First-principles data

According to LDA, L12 Au3Cu (on the lattice of LiAu3) (remark: doubtful) has a N(E) within ~0.2 eV of E_F of 0.315 states/eV per atom.
According to optB88-vdW, sudburyite (palladium antimonide) (P63/mmc) has a N(E) within ~0.2 eV of E_F of 0.466 states/eV per atom and a mean Fermi speed of 8.144 10⁵ m/s.